Simulation summary

* K$_5$ClF$_4$ (space group R$\bar{3}$m): r2SCAN effective mass of electrons 0.57 mₑ
* K$_2$AgSnCl$_8$ (space group P$\bar{1}$): r2SCAN+rVV10 energy offset ΔE to the next same-spin valence band 0.21 eV
* stannite-type Ag$_2$FeSnS$_4$: r2SCAN per-atom electron population of the occupied Sn(5p) states 1.9, per-atom electron population of the occupied S(3p) states 4.8, barycentre of the filled part of the S 3p band referenced to the valence band edge E$_v$ -3.72 eV
* NaNd$_2$RuO$_6$ (space group P2$_1$/c): r2SCAN compression modulus 126 GPa
* Ca$_3$Ga$_4$Ge$_4$ (space group C2/m): r2SCAN plasma frequency ω$_p$ 3.32 eV, rms electron group velocity at E$_F$ 5.92 ×10⁵ m/s, figure of merit ρ$_{0λ}$ 29.5 ×10⁻¹⁶ Ω m², smallest principal plasma frequency 2.28 eV, max. plasma freq. 4.24 eV, electrical resistivity times electron mean free path (ρ·λ) for transport along the best axis 21.3 ×10⁻¹⁶ Ω m²
* KNa$_2$CoO$_4$ (space group I$\bar{4}$2m): HSE06 max abs(m) in Co atomic spheres 2.46 Bohr magnetons, max abs(m) in O atomic spheres 0.28 Bohr magnetons
* Ba$_2$MnTaO$_6$ (space group Pnma): r2SCAN+U elastic stiffness C11 253 GPa, elastic stiffness C12 111 GPa, elastic stiffness C13 53.7 GPa, elastic stiffness C22 268 GPa, elastic stiffness C23 102 GPa, elastic stiffness C33 238 GPa
* SrSn$_2$As$_2$ (space group R$\bar{3}$m): HSE06 calculated energy gap including spin-orbit interaction 0.00 eV
* La2MnIr3 (space group R-3m): r2SCAN average atomic basin volume of lanthanum from Bader analysis 19.2 Å³, average atomic basin volume of manganese from Bader analysis 12.0 Å³, average atomic basin volume of iridium from Bader analysis 21.4 Å³
* NaTi$_2$(PO$_4$)$_3$ (space group R$\bar{3}$c): r2SCAN calculated band-gap energy 3.0 eV
* NbNiCu (space group Imm2): r2SCAN imaginary part of the interband dielectric function at 0.5 eV 30, imaginary part of the interband dielectric function at 0.75 eV 29, imaginary part of the interband dielectric function at 1 eV 34, imaginary part of the interband dielectric function at 1.25 eV 33, imaginary part of the interband dielectric function at 1.5 eV 33, imaginary part of the interband dielectric function at 2 eV 23
* SeI$_2$Br$_6$ (space group C2/c): r2SCAN+rVV10 per-atom electron population of the occupied Se(4p) states 3.4, per-atom electron population of the occupied I(5p) states 4.8, barycentre of the filled part of the I 5p band referenced to the valence band edge E$_v$ -1.97 eV, per-atom electron population of the occupied Br(4p) states 5.2, barycentre of the filled part of the Br 4p band referenced to the valence band edge E$_v$ -2.03 eV
* TaV$_4$Mo$_5$ (space group P4/mmm): r2SCAN atomic volume 15 Å3/atom
* LaMgAgIn (space group F$\bar{4}$3m): r2SCAN DOS at E$_F$ 0.41 per eV per atom
* Na$_2$NiRh$_2$Se$_6$ (space group C2/m): r2SCAN effective mass of electrons at an angle of 6° to [101] 0.59 mₑ, effective mass of electrons at an angle of 12° to [10$\bar{1}$] 0.72 mₑ, electron m* (∥ b) 0.74 mₑ
* Ni$_2$IrZnB (space group P4/mmm): r2SCAN atomic volume 12 Å3/atom